compound; case; theory; remark; stable charge with the Fermi level at the VBM of orthorhombic Hf0.5Zr0.5O2 [e]; stable charge with the Fermi level at the CBM of orthorhombic Hf0.5Zr0.5O2 [e]
H_i near the o-Hf0.5Zr0.5O2(100)/a-Al2O3 interface; 0.2 Å into the orthorhombic Hf0.5Zr0.5O2 from interface 2, bonded to 1 O at charge +1, bonded to 1 Al at charge -1; DFT-HSE06; "one site in one model; shallow levels aren't counted; its depth differs with its charge"; 1; -1
V_O + 2H defect close to the orthorhombic Hf0.5Zr0.5O2(100)/amorphous SiO2 interface; 1.9 Å into the amorphous SiO2 from interface 1; TASK; "one site in one model; shallow levels aren't counted; the passivant doesn't stay bonded at the defect; the defect moves or rebonds away from this site"; 4; -2